DFT results

| Crystal | Symmetry | Functional | Result |
|---|---|---|---|
| Rh2Au | P-3m1 | PET-OMat-S (machine-learned potential) | elastic stiffness constant C44 59.87 GPa; Poisson's ratio (Voigt–Reuss–Hill average) 0.334; longitudinal wave velocity of the polycrystalline aggregate 4.429 km s⁻¹; transverse sound velocity vt of the polycrystalline aggregate 2.212 km s⁻¹; Debye temperature from elastic constants 297.2 K |
| In6N4PAs | P3m1 | SevenNet-0 (machine-learned potential) | elastic stiffness constant C44 1.94 GPa; Poisson's ratio (Voigt–Reuss–Hill average) 0.443; Vickers hardness (empirical model) 1.404 GPa; longitudinal wave velocity of the polycrystalline aggregate 3.886 km s⁻¹; transverse sound velocity vt of the polycrystalline aggregate 1.241 km s⁻¹; Debye temperature from elastic constants 156.3 K |